Simulation summary

SrO2 in Cmcm, Bi substituting for Sr, 1 in 12
functional: DFT-PBEsol
theoretical widest gap near the Fermi level: 0.711 eV
theoretical gap between filled and empty levels: 0.711 eV

trigonal Zn2Rh3Zr in P-3m1, no. 164, Nb on the Zr site (Nb_Zr), 1 in 6
functional: DFT-PBEsol
substitution energy: 0.80 eV